Calculated properties

rev-vdW-DF2 run on CH3 adsorbed on Ru(0001) precovered with 1.9 (MeCp) per nm², 1.59 nm² cell finished: d_min(C–Ru), adsorbate C to surface Ru = 2.27 Å, longest intra-adsorbate C-H bond length = 1.12 Å